First-principles data

Crystal; Space group; Method; Result; lab value
tetragonal AlTa; #123; LAK; calculated bandgap energy 0.00 eV; AlTa (phase not stated): band gap 0 eV (metallic, no gap)
orthorhombic ordered Cs1.5Rb0.5Se; #69; DFT (PBEsol); "hole effective mass (harmonic mean over directions) 1.855 m0; energy difference ΔE with respect to the P-4m2 ordered configuration -0.773 meV/atom"; -